Computed values

FePtSe (space group No. 164) was studied in rSCAN, where its density of states within about 0.2 eV of the Fermi energy equals 0.611 states/eV per atom, its electron spin polarization in an energy window around E_F equals 3.92 % and its maximum spin magnetic moment on a single atom equals 2.809 μ_B.
Within DFT-PBEsol, Cd2Hg2SSe3 (space group P3m1) (remark: without LO-TO splitting) is found to have a highest optical phonon frequency at Γ of 265 cm-1.
Within mBEEF, Ca4Zn2Al (space group R-3m) (remark: doubtful: it includes the strain energy of another functional's geometry) is found to have a heat of formation of -0.13 eV atom⁻¹.
Hg3MgSTe3 (space group No. 38) was studied in DFT-r2SCAN, where its heat of formation equals -0.38 eV atom⁻¹.
Within DFT-HSE06, L12 Co3V (biaxial ε_∥ = +2%, (111) plane) is found to have a density of states within about 0.2 eV of the Fermi energy of 0.324 states/eV per atom and a Fermi velocity averaged over the Fermi surface of 4.840 10⁵ m/s.
Within DFT-r2SCAN, AsCo4O4P3 (space group No. 8) (remark: doubtful) is found to have a harmonic average of the effective mass of holes over crystal directions of 3.727 m₀.
Within DFT-HSE06, Fe2Ta (space group No. 227) is found to have a magnetic moment per atom of 1.66 μB/atom.
ordered CdS0.4Se0.6 (space group No. 139) (-2.4% axial strain in the [001] direction) was studied in PET-OMat-S (machine-learned potential), where its strain-induced change in total energy equals 3.989 meV/atom and its uniaxial tensile stress (negative in compression) equals -2.407 GPa.
Within vdW-DF-cx, CoIn (space group No. 221) is found to have a second-order elastic constant C12 of 131.7 GPa, a second-order elastic constant C44 of 90.46 GPa, a maximum spin magnetic moment on a single atom of 0.331 μ_B, a ν_H of 0.340, a longitudinal sound velocity v_l (polycrystalline) of 4.704 km/s and an isotropic aggregate V_S of 2.319 km/s.
Sc4Ta3NbO16 (space group C2) was studied in DFT-PBEsol, where its heat of formation equals -3.25 eV atom⁻¹.
GePd7 (space group No. 225) (biaxial ε_∥ = +1.2%, (001) plane) was studied in DFT-PBEsol, where its volume equals 14.6 Å³ per atom.
Within r2SCAN+D3(BJ), Nb12Ta2Ti (space group No. 87) (-0.75% axial strain in the [001] direction) is found to have a density of states within about 0.4 eV of the Fermi energy of 1.381 states/eV per atom.
Within SCAN, ordered PbTe0.5S0.5 (space group No. 123) is found to have a calculated smallest valence-to-conduction band gap at the same k-point of 0.174 eV.
BaF2 (space group P63/mmc) (at 16 GPa) was studied in EV93, where its conduction-band effective mass equals 0.57 m₀.
Bi2IInS4 (space group No. 12) (biaxial ε_∥ = -3%, (001) plane) was studied in TASK, where its calculated smallest valence-to-conduction band gap at the same k-point equals 2.165 eV.
W2CoNiSi2 (space group R-3m) was studied in DFT-HSE06, where its volume equals 14.4 Å³ per atom.
Within PET-OMAD-S+D3(BJ) (machine-learned potential), CuGa2LiS2Se2 (space group No. 5) is found to have a volume of 19.6 Å³ per atom.
Within EAM (force field), Fe4NiPd4 (space group No. 139) (remark: without LO-TO splitting) is found to have a highest optical phonon frequency at Γ of 237 cm-1.
Ir3Sn4 (space group No. 12) (-3.6% axial strain in the [100] direction) was studied in DFT-PBEsol, where its longest Sn–X distance (X = first-shell neighbor) equals 2.961 Å and its strain averaged over the two transverse directions equals 1.191 %.
Pd3Ti (space group No. 59) (biaxial ε_∥ = -1.5%, (001) plane) was studied in MEAM (force field), where its strain-induced change in total energy equals 5.481 meV/atom and its half-trace of the in-plane stress tensor (compression negative) equals -3.979 GPa.
C7H3F2As (space group No. 11) was studied in rVV10 (remark: doubtful), where its harmonic average of the effective mass of holes over crystal directions equals 2.572 m₀.
C3Si2 (space group No. 74) (fixed Ge2C3 cell) was studied in r2SCAN+D3(BJ)-ATM, where its calculated band gap E_g equals 0.00 eV.
Within rev-vdW-DF2, HfZrI4Cl2 (space group C2) (-2% biaxial strain in the (001) plane) is found to have a strain-induced change in total energy of 2.569 meV/atom and a half-trace of the in-plane stress tensor (compression negative) of -0.557 GPa.
CuSb3Zr2 (space group No. 115) (biaxial ε_∥ = -1%, (001) plane) was studied in DFT (LDA), where its calculated band gap E_g equals 0.00 eV.